Formula	Space group	Theory	Result
SrCa3Rh4Sn4	I4mm	GGA-PBEsol	bulk modulus 60 GPa
Ga1 Mg1 Pt6	P4/mmm, No. 123	HSE03+SOC	density of states within about 0.2 eV of the Fermi level 0.575 states/eV per atom